Simulation summary

| formula | space group | functional | volume [Å³/atom] |
|---|---|---|---|
| tetragonal CoSiN2 | I-42d, No. 122 | r2SCAN+rVV10 | 10.0 |
| orthorhombic InSbO2S | Pnma, No. 62 | HSE06+D3 | 15.9 |